{"formula": "c-Si", "case": "Ge_Si–Fe_i pair, charge +1, spin 3/2, about Cs symmetry", "xc": "PBEsol on HSE06 geometries", "total spin population on the Fe atoms [electrons]": 2.08, "total spin population on the Ge atoms [electrons]": 0.00, "total spin population on the Si atoms [electrons]": 0.92}
{"formula": "monoclinic HfO2", "sg": "P21/c", "case": "Fe on Hf's site, charge -1, spin 5/2, about C1 symmetry", "xc": "r²SCAN on HSE06 geometries", "total spin population on the Fe atoms [electrons]": 4.20, "total spin population on the Hf atoms [electrons]": 0.04, "total spin population on the O atoms [electrons]": 0.77}